Simulation summary

* Sc<sub>3</sub>MnS<sub>6</sub> [R3], hafnium replacing scandium (Hf<sub>Sc</sub>) (site 1 of 3), sublattice concentration 1/9: hybrid DFT (HSE06) (remark: doubtful: it includes the strain energy of another functional's geometry) energy of substitution -0.72 eV
* SrAu<sub>2</sub>ZnSn [I-4m2], copper replacing zinc (Cu<sub>Zn</sub>), sublattice concentration 1/5: vdW-DF2 (remark: doubtful: it includes the strain energy of another functional's geometry) energy of substitution 0.15 eV
* ZnIn<sub>2</sub>VO<sub>6</sub> [P1], fluorine replacing oxygen (F<sub>O</sub>) (site 3 of 6), sublattice concentration 1/18: DFT (r2SCAN) energy of substitution -0.79 eV
* β-GaSe [P63/mmc], Fe substituting for Se, 1 in 16: rVV10 (remark: doubtful) energy of substitution 3.82 eV
* BaPd<sub>6</sub>Sb<sub>4</sub> [P-6m2], arsenic replacing antimony (As<sub>Sb</sub>) (9-fold site), sublattice concentration 1/12: r2SCAN-L (remark: doubtful: it includes the strain energy of another functional's geometry) energy of substitution 0.44 eV
* sodium aurate [P2<sub>1</sub>/m], lithium replacing sodium (Li<sub>Na</sub>), sublattice concentration 1/8: revTPSS (remark: doubtful: it includes the strain energy of another functional's geometry) energy of substitution 0.10 eV
* Sc2ZnGa [P4/mmm], Sn substituting for Ga, 1 in 8: DFT-PBEsol energy of substitution 0.05 eV
* Cs2LiRhCl6 [P-3m1], S substituting for Cl, 1 in 18: DFT-PBEsol energy of substitution 2.20 eV
* ordered CoGa<sub>0.25</sub>Al<sub>0.75</sub> [Pmmm], iron replacing aluminum (Fe<sub>Al</sub>) (site 2 of 2), sublattice concentration 1/12: PET-OMat-S (machine-learned potential) energy of substitution 1.16 eV
* Ta<sub>4</sub>C<sub>2</sub>SbAs [P-6m2], silicon replacing arsenic (Si<sub>As</sub>), sublattice concentration 1/4: DFT (r2SCAN) energy of substitution 0.56 eV
* 1T-hafnium ditelluride [P-3m1], tin replacing tellurium (Sn<sub>Te</sub>), sublattice concentration 1/18: r2SCAN+D3(BJ) energy of substitution 2.71 eV
* Ti<sub>3</sub>IrCo<sub>2</sub> [P-3m1], rhodium replacing cobalt (Rh<sub>Co</sub>) (site 2 of 3), sublattice concentration 1/12: DFT (r2SCAN) energy of substitution -0.69 eV
* Ti<sub>2</sub>Pd<sub>9</sub>Al [P4/mmm], gallium replacing aluminum (Ga<sub>Al</sub>), sublattice concentration 1/4: DFT (r2SCAN) energy of substitution 0.56 eV
* Hf<sub>2</sub>Mn<sub>3</sub>Ga [R-3m], scandium replacing hafnium (Sc<sub>Hf</sub>), sublattice concentration 1/8: r2SCAN+SOC energy of substitution 0.24 eV
* lithium zinc phosphate [I-4], tin replacing phosphorus (Sn<sub>P</sub>), sublattice concentration 1/5: DFT-PBEsol energy of substitution 6.96 eV
* copper thiophosphate [I-42m], germanium replacing phosphorus (Ge<sub>P</sub>), sublattice concentration 1/4: DFT (r2SCAN) energy of substitution -0.32 eV
* NaAuPbTe<sub>2</sub> [P-1], silver replacing lead (Ag<sub>Pb</sub>), sublattice concentration 1/6: DFT (r2SCAN) energy of substitution 1.60 eV
* KClF6 [R-3], Br substituting for Cl, 1 in 4: DFT-PBEsol (remark: doubtful: two programs disagree under PBEsol) energy of substitution -2.25 eV
* ordered Cd<sub>0.75</sub>Zn<sub>0.25</sub>S<sub>0.5</sub>Te<sub>0.5</sub> [Pmm2], iodine replacing tellurium (I<sub>Te</sub>) (next to 2 Cd and 2 Zn), sublattice concentration 1/8: DFT-PBEsol energy of substitution 0.59 eV
* NaCd<sub>4</sub>As<sub>3</sub> [R-3m], aluminum replacing cadmium (Al<sub>Cd</sub>) (3-fold site), sublattice concentration 1/16: DFT-PBEsol (remark: doubtful) energy of substitution -0.12 eV
* KGaH [C2/m], cesium replacing potassium (Cs<sub>K</sub>), sublattice concentration 1/24: DFT-PBEsol energy of substitution 0.13 eV
* Ti<sub>2</sub>Ag [I4/mmm], hafnium replacing silver (Hf<sub>Ag</sub>), sublattice concentration 1/9: PET-OMAD-S (machine-learned potential) energy of substitution 0.80 eV
* Mg<sub>5</sub>PdAl [P4/mmm], tin replacing magnesium (Sn<sub>Mg</sub>) (14-fold site), sublattice concentration 1/20: DFT (r2SCAN) energy of substitution 0.20 eV
* corundum-type titanium(III) oxide [R-3c], aluminum replacing titanium (Al<sub>Ti</sub>), sublattice concentration 1/16: hybrid DFT (HSE06) (remark: doubtful: a missing or small moment may come from starting with too little spin, or none) energy of substitution 0.87 eV
* fergusonite YNbO4 [C2/c], Br substituting for O (4-fold site), 1 in 16: DFT-PBEsol energy of substitution 5.39 eV
* lanthanum stannate [Fd-3m], yttrium replacing lanthanum (Y<sub>La</sub>), sublattice concentration 1/8: PET-MAD-S 1.6 (machine-learned potential) energy of substitution -0.16 eV
* Sb<sub>4</sub>Te<sub>3</sub> [R-3m], iridium replacing antimony (Ir<sub>Sb</sub>) (3-fold site), sublattice concentration 1/16: hybrid DFT (HSE06) (remark: doubtful: it includes the strain energy of another functional's geometry) energy of substitution 0.51 eV
* Ti7As2S2 [Imm2], O substituting for S, 1 in 6: DFT-PBEsol energy of substitution -0.05 eV
* Hf3Nb4C2N5 [P1], O substituting for N (site 3 of 5), 1 in 10: hybrid DFT (HSE06) energy of substitution -1.59 eV
* tetragonal indium monotelluride [I4/mcm], lutetium replacing indium (Lu<sub>In</sub>) (10-fold site), sublattice concentration 1/16: r2SCAN+SOC (remark: doubtful: the cell's symmetry or starting geometry may have kept it from a lower structure) energy of substitution -0.86 eV
* Ta<sub>7</sub>Mo [P4/mmm], tungsten replacing molybdenum (W<sub>Mo</sub>), sublattice concentration 1/4: hybrid DFT (HSE06) energy of substitution 0.12 eV
* ordered ZnS<sub>0.5</sub>Se<sub>0.5</sub> [Cm], tellurium replacing sulfur (Te<sub>S</sub>) (site 1 of 3), sublattice concentration 1/9: hybrid DFT (HSE06) (remark: doubtful: it includes the strain energy of another functional's geometry) energy of substitution 0.83 eV